[r²SCAN+rVV10, under hydrostatic pressure] alpha-Zr2N2S: B (hydrostatic compression) = 172 GPa
[r²SCAN, under hydrostatic pressure] beta-Li3N [P63/mmc]: B (hydrostatic compression) = 72 GPa
[r²SCAN+rVV10, under hydrostatic pressure] monoclinic Ge2RuI6 [C2/m]: B (hydrostatic compression) = 17 GPa
[r²SCAN+rVV10, under hydrostatic pressure] orthorhombic MgGeP2 [Pna21]: B (hydrostatic compression) = 72 GPa
[r²SCAN+rVV10, under hydrostatic pressure] triclinic Co3Ni11Na3O28 [P1]: B (hydrostatic compression) = 59 GPa
[r²SCAN, under hydrostatic pressure] rhombohedral PtPbF6 [R-3m]: B (hydrostatic compression) = 67 GPa
[r²SCAN+rVV10, under hydrostatic pressure] tetragonal VLiF4 [I41md]: B (hydrostatic compression) = 80 GPa
[r²SCAN+rVV10, under hydrostatic pressure] CdI2-type MgI2 [P-3m1]: B (hydrostatic compression) = 16 GPa
[r²SCAN, under hydrostatic pressure] rhombohedral BiRb3F6 [R3]: B (hydrostatic compression) = 19 GPa
[r²SCAN, under hydrostatic pressure] tetragonal VNa2CsO4 [I-42m]: B (hydrostatic compression) = 45 GPa
[r²SCAN, under hydrostatic pressure] trigonal Cu3RbO2 [P-3m1]: B (hydrostatic compression) = 19 GPa
[r²SCAN+rVV10, under hydrostatic pressure] CuAuI2 [Cmme]: B (hydrostatic compression) = 19 GPa